Calculated properties

- Be₃ZnS₂Te₂ in R3m, no. 160: vdW-DF-cx (remark: doubtful: it includes the strain energy of another functional's geometry) formation energy per atom -0.56 eV atom⁻¹